Simulation summary

## amorphous In-Ga-Zn oxide (In:Ga:Zn = 4:2:3), O atom (bonded to 1 In and 2 Zn; 3.61 Å from the defect) at interstitial H (charge +1; as a hydroxyl; nearest metals Ga at 2.4 Å, Zn at 2.5 Å, In at 2.5 Å, Zn at 2.7 Å and In at 2.7 Å)
r²SCAN results
remark: such values missed their lab check; a learned potential made the glass
¹⁷O quadrupole coupling C_Q (eQV_zz/h): 4.24 MHz
electric field gradient asymmetry parameter: 0.64

## amorphous In-Ga-Zn oxide (In:Ga:Zn = 1:2:1), O atom (bonded to 1 In, 1 Ga and 1 Zn; 2.66 Å from the defect) at an O vacancy holding one H (charge +1; as H on metal; the missing O was bonded to 3 In and 1 Ga; nearest metals In at 1.9 Å, In at 2.5 Å, In at 2.6 Å, Ga at 2.7 Å and Zn at 3.0 Å)
LAK on r²SCAN geometries results
remark: such values missed their lab check; a learned potential made the glass; includes a lasting rearrangement of the glass
¹⁷O quadrupole coupling C_Q (eQV_zz/h): 5.43 MHz

## amorphous In-Ga mixed oxide with a molar In-to-Ga ratio of 1:2, O atom (bonded to 3 Ga at 1.91 to 1.93 Å), defect-free, quenched sample 2
r²SCAN results
remark: such values missed their lab check; a learned potential made the glass
¹⁷O quadrupole coupling C_Q (eQV_zz/h): 5.68 MHz
electric field gradient asymmetry parameter: 0.61

## non-crystalline In–Ga–Zn oxide with [In]:[Ga]:[Zn] = 3:1:1, O atom (bonded to 2 In, 1 Ga and 1 Zn; 3.92 Å from the defect) at interstitial H (charge -1; as H on metal; nearest metals In at 1.9 Å, In at 2.1 Å, In at 2.9 Å, In at 3.2 Å and In at 3.7 Å)
LAK on r²SCAN geometries results
remark: such values missed their lab check; a learned potential made the glass; usually not the lowest form at this charge; includes a lasting rearrangement of the glass
¹⁷O quadrupole coupling C_Q (eQV_zz/h): 2.89 MHz

## amorphous InGaZnO$_{4}$ with a low mass density of 5.24 g cm⁻³, O atom (neighbours Zn at 1.90 Å (which has 3 O), Ga at 1.96 Å (5 O), In at 2.23 Å (5 O), In at 2.49 Å (5 O); 3.26 Å from the defect) at an O vacancy (charge +2; the missing O was bonded to 1 Ga and 2 Zn; nearest metals Zn at 2.1 Å, Zn at 3.1 Å, Zn at 3.3 Å, Zn at 3.4 Å and In at 3.4 Å)
LAK on r²SCAN geometries results
remark: such values missed their lab check; a learned potential made the glass; includes a lasting rearrangement of the glass
¹⁷O quadrupole coupling C_Q (eQV_zz/h): 1.81 MHz
electric field gradient asymmetry parameter: 0.41

## amorphous In-Ga-Zn oxide (In:Ga:Zn = 1:3:2), O atom (bonded to 1 In, 1 Ga and 2 Zn at 1.89 to 2.15 Å), defect-free, quenched sample 1
r²SCAN with semicore states results
remark: such values missed their lab check; a learned potential made the glass
¹⁷O quadrupole coupling C_Q (eQV_zz/h): 2.24 MHz

## non-crystalline In–Ga–Zn oxide with [In]:[Ga]:[Zn] = 1:4:1, O atom (bonded to 3 Ga; 2.81 Å from the defect) at interstitial H (charge -1; as a hydroxyl; nearest metals Ga at 2.4 Å, Ga at 2.4 Å, Ga at 2.4 Å, Ga at 2.5 Å and Ga at 2.8 Å)
r²SCAN results
remark: such values missed their lab check; a learned potential made the glass; it may ionize in a larger cell; metals trap two of the electrons, and in HSE06 such forms are almost never as stable as charge +1
¹⁷O quadrupole coupling C_Q (eQV_zz/h): 4.04 MHz
electric field gradient asymmetry parameter: 0.33

## non-crystalline In–Ga–Zn oxide with [In]:[Ga]:[Zn] = 1:1:4, O atom (bonded to 1 In, 1 Ga and 1 Zn; 3.15 Å from the defect) at interstitial H (charge -1; as a hydroxyl; nearest metals Ga at 2.4 Å, Zn at 2.5 Å, Zn at 2.6 Å, Ga at 2.8 Å and Ga at 3.0 Å)
LAK on r²SCAN geometries results
remark: such values missed their lab check; a learned potential made the glass; it may ionize in a larger cell; metals trap two of the electrons, and in HSE06 such forms are almost never as stable as charge +1
¹⁷O quadrupole coupling C_Q (eQV_zz/h): 4.85 MHz